First-principles data

We ran r²SCAN on Al₂CaSi₆O₁₆ [#1] and found that its formation energy is -3.10 eV atom⁻¹. Experimentally, Al2CaSi6O16 (phase not stated) has a formation enthalpy of -1828 kcal/mol (298 K).